First-principles data

PBEsol run on GeTiO4 in P312, -0.5% biaxial strain in the (0001) plane (remark: doubtful) finished: directionally averaged hole effective mass (harmonic mean) = 2.492 m_0
PBEsol run on MgCd₂Zn₅S₈ in P3m1 finished: directionally averaged hole effective mass (harmonic mean) = 0.531 m_0
revPBE run on rhombohedral BaTiO₃ (remark: doubtful) finished: directionally averaged hole effective mass (harmonic mean) = 1.186 m_0
GLLB-SC run on CaMg2Sb2 in P-3m1, +2.4% uniaxial strain along [1-100], other dimensions held finished: directionally averaged hole effective mass (harmonic mean) = 0.261 m_0
vdW-DF-cx run on gamma-MgH2 in Pbcn, +1% biaxial strain in the (001) plane finished: directionally averaged hole effective mass (harmonic mean) = 1.116 m_0, strain energy = 0.564 meV per atom, average in-plane stress (tensile positive) = 0.921 GPa
LDA run on Sc2InAlN4 in Pmmm, at 5 GPa finished: directionally averaged hole effective mass (harmonic mean) = 0.415 m_0
PBE run on Sn₃GeSi₂N₈ in Pm, (001) in-plane biaxial strain of -1% (remark: doubtful) finished: directionally averaged hole effective mass (harmonic mean) = 1.862 m_0
LAK run on Al3GaSb2As2 in Fmm2 finished: directionally averaged hole effective mass (harmonic mean) = 0.196 m_0